{"compound": "Mg3Sb2 (0001)/Sr2Ta2O7 (010) heterointerface", "method": "r2SCAN+rVV10 with HSE06 band edges", "valence band lineup (Mg3Sb2 measured from Sr2Ta2O7) [eV]": 4.32, "conduction band lineup (Mg3Sb2 measured from Sr2Ta2O7) [eV]": 0.484}